Task: estimate the r2SCAN+rVV10 result for ZrGeSeS3 [#36].
Answer: average frequency weighted by the Zr partial VDOS 194 cm^-1, average frequency weighted by the Ge partial VDOS 175 cm^-1, average frequency weighted by the Se partial VDOS 154 cm^-1 and average frequency weighted by the S partial VDOS 251 cm^-1

Q: What does r²SCAN give for CaTiTeO6 [#163]?
A: The F_vib(50 K) is 73 meV atom⁻¹, the F_vib(100 K) is 71 meV atom⁻¹, the F_vib(200 K) is 64 meV atom⁻¹, the F_vib(298 K) is 49 meV atom⁻¹, the F_vib(600 K) is -30 meV atom⁻¹ and the F_vib(1000 K) is -190 meV atom⁻¹.

Task: estimate the r²SCAN result for SrSO3 [#11] (temp. 600 K).
Answer: median free path of the heat carriers 4.3 nm, median velocity of the phonons responsible for heat conduction 2.7 km s⁻¹ and median τ of heat-carrying phonons 1.4 ps

Q: What does r²SCAN give for Sr3SmRhO6 [#167]?
A: The specific heat cv at 298 K is 0.375 J g⁻¹ K⁻¹.

Task: estimate the r²SCAN result for MgB2O4 [Pbcn] (at 300 K).
Answer: wavenumber below which vibrational modes carry 50% of the heat current 141 cm^-1 and wavenumber below which vibrational modes carry 90% of the heat current 631 cm^-1

Task: estimate the r²SCAN result for La3MgNi8 [#160].
Answer: electrical resistivity at 300 K 69.0 μΩ-cm

Task: estimate the r²SCAN result for the As 3d XPS peak of Sb2AsS2 [#12] (reference: arsenic, in space group 166).
Answer: binding energy relative to the valence band maximum 40.89 eV, shift in binding energy -0.81 eV, initial-state contribution to the core-level shift -0.90 eV and final-state contribution to the core-level shift 0.09 eV

Q: What does r²SCAN give for tetradymite-type Hf2PTe2?
A: The energy below which phonons contribute half of the electrical resistivity at 77 K is 10 meV.